Calculated properties

tantalum(IV) selenide (TaSe2), two-dimensional crystal, bilayer, one layer rotated by 180°, Se directly above Se by r2SCAN+rVV10 -> density of states within about 0.2 eV of the Fermi level 0.545 states/eV per atom
tetragonal Ba6SnGeO2 (P4/mmm, tetragonal), superlattice with 1/1 periodicity by PBEsol -> calculated band gap 0.00 eV
AgIn3SbAsSe2 (Pmm2), 3 + 3 superlattice by M06-SX -> calculated band gap 0.26 eV
trigonal NbSeS (P3m1, trigonal), superlattice with 4/4 periodicity by rev-vdW-DF2 -> volume 20.6 Å³ per atom